{"formula": "self-trapped holes (a peroxide at charge +2) in amorphous InGaZnO4 (cooled at 3 K/ps)", "case": "on atoms within a few Å of an O site at the top of the valence band, originally bonded to Ga at 1.86 Å, Zn at 2.01 Å, Ga at 2.08 Å, Zn at 2.16 Å", "xc": "HSE", "remark": "a learned potential made the glass; not checked against measurements, and a related check on crystals missed; a single hole may be bound too weakly; one site in one model; includes a lasting rearrangement of the glass", "(+2/+1) thermodynamic transition level below the conduction band edge [eV]": 1.19, "(+2/+1) thermodynamic transition level above the valence band edge [eV]": 1.37}
{"formula": "ordered Hf0.5Zr0.5O2", "sg": "Cmmm", "case": "Ta interstitial", "xc": "HSE", "remark": "a lower state may be missing; spin-orbit coupling matters here, and is left out; less sure for a partly filled d or f shell; a charge may not be stable; the carriers may be the host's own; the host's gap may be too narrow; this method missed its lab check", "(−1/−2) thermodynamic transition level below the conduction band edge [eV]": 0.36, "(−2/−3) thermodynamic transition level below the conduction band edge [eV]": 0.27}
{"formula": "an interstitial O2 molecule in amorphous Ga-Zn oxide (Ga:Zn = 2:1)", "case": "mean over sites beside voids", "xc": "HSE", "remark": "a learned potential made the glass; not checked against measurements, and a related check on crystals missed", "(0/−2) thermodynamic transition level below the conduction band edge [eV]": 0.93, "(0/−1) thermodynamic transition level below the conduction band edge [eV]": 1.00, "(−1/−2) thermodynamic transition level below the conduction band edge [eV]": 0.85}
{"formula": "ordered Ge0.25Si0.75", "sg": "P-4m2", "case": "substitutional Pt on the Ge site, an ordered alloy", "xc": "DD-RSH-CAM", "remark": "spin-orbit coupling matters here, and is left out; less sure for a partly filled d or f shell; a charge may not be stable; this method missed its lab check", "(0/−1) thermodynamic transition level below the conduction band edge [eV]": 0.01}
{"formula": "H interstitial in 3:1:2 (In:W:Zn) amorphous In-W-Zn oxide", "case": "155-atom sample no. 4", "xc": "r²SCAN", "remark": "a learned potential made the glass; not checked against measurements; the RPA puts such levels lower in energy", "depth of the (+1/-1) level below the conduction band edge with each charge state at its most stable site and only the hydride counted at -1 [eV]": -0.71, "depth of the thermodynamic transition level ε(+1/-1) below the CBM, using the most stable site for each charge [eV]": -0.49}
{"formula": "tetragonal tin(II) oxide", "case": "W interstitial", "xc": "HSE", "remark": "an unsure finite-size correction; a lower state may be missing; spin-orbit coupling matters here, and is left out; less sure for a partly filled d or f shell; this method missed its lab check", "(+1/0) thermodynamic transition level below the conduction band edge [eV]": 0.03}
{"formula": "O interstitial in 3:1:1 (In:Ga:Zn) amorphous In-Ga-Zn oxide", "case": "at a site where it rests at charge 0 as a peroxide ion, with O bonded to Zn at 1.97 Å, Ga at 2.04 Å, and O bonded to In at 2.09 Å, In at 2.19 Å", "xc": "HISS", "remark": "a learned potential made the glass; not checked against measurements, and a related check on crystals missed; one site in one model; includes a lasting rearrangement of the glass", "(0/−2) thermodynamic transition level below the conduction band edge [eV]": 0.84}
{"formula": "O-vacancy defect in a-In-Ga-Zn-O of metal composition In:Ga:Zn = 1:3:6 (atomic)", "case": "mean over sites", "xc": "HSE06 (relaxed in HSE06)", "remark": "a learned potential made the glass; not checked against measurements; the RPA puts such levels lower in energy; some of its traps are shallow in r2SCAN, and may ionise in a larger cell", "(+2/0) thermodynamic transition level below the conduction band edge [eV]": 0.09, "E_C − ε(+2/0) after any downhill hop in each charge state [eV]": 0.03}